Calculations on a Pt5Ga3 contact to c-BN(001) with r2SCAN with HSE06 band edges (remark: this method failed its lab check) yield an n-type SBH of 3.21 eV and a p-type SBH of 2.57 eV.

With r2SCAN+rVV10 with HSE06 band edges, we obtain for ML PdSe2 in contact with TaSe2 (remark: this method failed a lab check: a barrier's change between two contacts, against spectra) an n-type SBH of 1.674 eV and a p-type SBH of 0.571 eV.

Calculations on ML HfSe2 in contact with Ta(100) with r2SCAN+rVV10 with HSE06 band edges (remark: this method failed a lab check: a barrier's change between two contacts, against spectra) yield an n-type SBH of 0.461 eV and a p-type SBH of 0.675 eV.

With r2SCAN with hybrid band edges, we obtain for a Be0.7Si0.3O1.3 gate dielectric on ML WS2 (remark: a learned potential made the glass; this method failed its lab check) a conduction band discontinuity (barrier for electrons) of 2.734 eV and a valence band discontinuity (barrier for holes) of 3.732 eV.

With r2SCAN with HSE06 band edges, we obtain for an YIr2 contact to ZnSe(110) (remark: this method failed its lab check) an n-type SBH of 0.75 eV and a p-type SBH of 1.54 eV.

Calculations on a ScCu contact to 3C-SiC(100) with r2SCAN with HSE06 band edges (remark: this method failed its lab check) yield an n-type SBH of 0.27 eV and a p-type SBH of 1.95 eV.

Calculations on hexagonal WC(10-10)/sulvanite-type Cu3TaTe4(110) with r2SCAN+rVV10 with HSE06 band edges (remark: this method failed a lab check: a barrier's change between two metals on one substrate) yield an n-type SBH of 1.11 eV and a p-type SBH of 0.52 eV.

With r2SCAN+rVV10 with HSE06 band edges, we obtain for C2/m TaSb2(10-1) on P3121 GeO2(10-11) (remark: this method failed a lab check: a barrier's change between two metals on one substrate) an n-type SBH of 1.43 eV and a p-type SBH of 4.00 eV.

With r2SCAN with HSE06 band edges, we obtain for a Pd contact to AlN(0001) (remark: this method failed its lab check) an n-type SBH of 3.19 eV and a p-type SBH of 2.42 eV.

Calculations on a Ta2Si contact to Si(100), with interfacial Pd with r2SCAN with HSE06 band edges (remark: this method failed its lab check) yield an n-type SBH of 0.57 eV and a p-type SBH of 0.55 eV.

Measurements on Mo on GaAs find a Schottky barrier for electrons of 0.98 eV (298 K, sputtered contact, as-deposited, heavily doped n-type, C-V) and a Schottky barrier for holes of 0.575 eV (p++ heavily doped). With r2SCAN with HSE06 band edges, we obtain for a Mo contact to GaAs(110) (remark: this method failed a lab check: a barrier's change between two contacts on one III–V crystal; this method failed a lab check: a barrier's change between two nitrides or other such compounds on Si or Ge) an n-type SBH of 0.43 eV and a p-type SBH of 0.79 eV.

With r2SCAN with HSE06 band edges, we obtain for a TaRh3 contact to BeTe(110) (remark: this method failed its lab check) an n-type SBH of 2.31 eV and a p-type SBH of 0.10 eV.